monoclinic hafnium(IV) oxide in No. 14, Ca(Hf)-Ti(Hf), charge -1, spin 1/2, about C1 symmetry, nucleus: Hf with 7 O at 2.02 to 2.28 Å, 2.15 Å from the atom with the most spin
functional: DFT-HSE06
remark: this charge is never the stable one; the isotropic part lacks core polarization
¹⁷⁷Hf A-tensor eigenvalue of smallest magnitude: -7.38 MHz
intermediate-magnitude principal value of the ¹⁷⁷Hf hyperfine tensor: -10.1 MHz
¹⁷⁷Hf A-tensor eigenvalue of largest magnitude: -10.6 MHz

HfZrO4 in Pc, Pt on Hf's site, polar orthorhombic phase, Hf and Zr in alternate (001) planes, charge +1, spin 1/2, about C1 symmetry, nucleus: Hf with 7 O at 2.01 to 2.43 Å, 2.43 Å from the atom with the most spin
functional: DFT-HSE06
remark: hardly checked against measurements for such a metal; the isotropic part lacks core polarization
¹⁷⁷Hf A-tensor eigenvalue of smallest magnitude: -5.06 MHz
intermediate-magnitude principal value of the ¹⁷⁷Hf hyperfine tensor: -5.40 MHz
¹⁷⁷Hf A-tensor eigenvalue of largest magnitude: -6.02 MHz